Calculated properties

The band of the symmetric N-C stretch of CH3 bonded to N (2 modes per cell) at the reacting site before the step O-Hf(C5H5)(NMe2)2* → O-HfH(C5H5)(NMe2)* + MeN=CH2 (earlier: HfCp(NMe2)3 binds at O-H and loses NMe2 as HNMe2) on α-cristobalite SiO2(101) with 4.9 single silanols per nm² (1.6 nm² cell) was studied in GGA-PBEsol (remark: not checked against measurements), where its I_IR per cell (E ⊥ surface) equals 31 km/mol.

The band of the symmetric C-H stretch of CH3 bonded to N (6 modes per cell) at the reacting site after the step O-H* + Hf(NMe2)4 → O-Hf(NMe2)3* + HNMe2 on (0001) face of beta-Si3N4 carrying 6.0 OH sites and 6.0 NH sites per nm² (A_cell = 1.5 nm²) was studied in GGA-PBEsol (remark: not checked against measurements; the product may have lower forms), where its I_IR per cell (E ⊥ surface) equals 75 km/mol.

Within rev-vdW-DF2, the band of the Ge-H stretch of GeH2 bonded to two Si (the lower in wavenumber of 2 such; one mode per cell) at the reacting site before the step Cl* + H* → HCl(g) (with one atom from each of two neighbouring top atoms that aren't dimerised (GeH-Cl and GeH-H); each site atom also has an outer H) on Si(001)-2×1 with adsorbed H on all spectator sites (A_cell = 2.4 nm²) (remark: not checked against measurements) is found to have an I_IR per cell (E ⊥ surface) of 4.3 km/mol.

The band of the rock of CH3 bonded to Ga and Mo (the lower in wavenumber of 2 such; one mode per cell) at the reacting site after the step GaMe3 → GaMe2* + Me* on Mo(110) (clean) (A_cell = 1.1 nm²) was studied in GGA-PBEsol (remark: not checked against measurements; the product may have lower forms), where its I_IR per cell (E ⊥ surface) equals 1.3 km/mol.

Within GGA-PBEsol, the band of the O-H stretch of hydrogen-bonded OH bonded to two Al (the lower in wavenumber of 2 such; one mode per cell) at the reacting site before the step O-H* + O-Hf(OH)3* → (O)2Hf(OH)2* + H2O (earlier: HfCl4 binds at O-H and loses Cl as HCl, then H2O replaces the grafted group's Cl with OH, releasing HCl (three times)) on surface-hydroxylated α-Al2O3(0001) with bridge-bonded OH at an areal density of 15.3 nm⁻² (A_cell = 1.4 nm²) (remark: not checked against measurements) is found to have an I_IR per cell (E ⊥ surface) of 170 km/mol.

The band of the symmetric C-H stretch of CH3 bonded to C (the lower in wavenumber of 2 such; one mode per cell) at the reacting site before the step ZnEt* → Zn* + Et* (earlier: ZnEt2 dissociates at its bond to Et) on Ir(111) (clean) (A_cell = 1.0 nm²) was studied in GGA-PBEsol (remark: not checked against measurements), where its I_IR per cell (E ⊥ surface) equals 1.3 km/mol.

Within GGA-PBEsol, the band of the Ga-O stretch of OH bonded to Ga (one mode per cell) at the reacting site before the step O-Si(SiCl3)Cl2* + H2O → O-Si(SiCl3)Cl(OH)* + HCl (earlier: Si2Cl6 binds at O-H and loses Cl as HCl; SiCl3 = trichlorosilyl) on InGaZnO4 (amorphous, surface OH: 6.9 nm⁻²) (A_cell = 1.2 nm²) (remark: not checked against measurements; one small patch, and a learned potential made the glass) is found to have an I_IR per cell (E ⊥ surface) of 4.8 km/mol.

The band of the O-H stretch of weakly hydrogen-bonded OH bonded to two La (one mode per cell) at the reacting site before the step O-H* + MoO2Cl2 → O-MoO2Cl* + HCl on hydroxylated hexagonal La2O3(0001), with 10.0 OH per nm² (1.2 nm² cell) was studied in rev-vdW-DF2 (remark: not checked against measurements; one of several forms of this termination), where its I_IR per cell (E ⊥ surface) equals 0.0 km/mol.

The band of the O-H stretch of weakly hydrogen-bonded OH bonded to Al (4 modes per cell) at the reacting site before the step O-H* + HfCl4 → O-HfCl3* + HCl on AlN(10-10) passivated with one OH group on every outermost Al and one H atom on every outermost N (A_cell = 0.9 nm²) was studied in GGA-PBEsol (remark: not checked against measurements), where its I_IR per cell (E ⊥ surface) equals 49 km/mol.

Within GGA-PBEsol, the band of the Si-O stretch of O bonded to Hf and Si (one mode per cell) at the reacting site after the step O-H* + SiMe3(NMe2) → O-SiMe3* + HNMe2 on HfO2 (amorphous, surface OH: 6.7 nm⁻²) (A_cell = 1.2 nm²) (remark: not checked against measurements; one small patch, and a learned potential made the glass; the product may have lower forms) is found to have an I_IR per cell (E ⊥ surface) of 300 km/mol.